r2SCAN on r2SCAN+rVV10 geometries run on β-Si3N4(0001) slab terminated by 6.0 NH2 and 6.0 NH per square nanometer of surface, C atom (in C8H21N3Ta; bonded to 2 H, N and C; one of 2 alike) of the adsorbed product of the step N-Ta(NtBu)(NEt2)2* + NH3 → N-Ta(NtBu)(NH2)(NEt2)* + HNEt2 (earlier: Ta(NtBu)(NEt2)3 binds at N-H and loses NEt2 as HNEt2), coverage 0.67 per nm² (remark: the product may have lower forms) finished: Bader charge of C (ground state) = 0.42 e, Bader charge of C (with the core hole, counting its charge) = -0.73 e, adsorbate's gain of Bader electrons with the core hole (which overstates the charge transfer) = 0.11, range of the initial-state C 1s shifts over the like atoms (highest less lowest) = 0.16 eV
r2SCAN run on baddeleyite-type HfO2, C_O-W_Hf, charge +2, on the O site with 3 Hf at 2.04 to 2.14 Å, atom: C with 1 O at 1.48 Å, 1 W at 1.88 Å and 1 Hf at 2.33 Å, part of the defect finished: Bader charge of C (ground state) = -0.43 e
r2SCAN on r2SCAN+rVV10 geometries run on (1-102) face of alpha-phase Al2O3, hydroxylated to 4.1 terminally bound and 4.1 bridge-bonded OH per nm², C atom (bonded to 3 H and C) of intact adsorbed EtSH, coverage 0.82 per nm² (remark: at best metastable, as a reacted form is lower) finished: Bader charge of C (ground state) = 0.02 e, Bader charge of C (with the core hole, counting its charge) = -1.07 e, adsorbate's gain of Bader electrons with the core hole (which overstates the charge transfer) = 0.11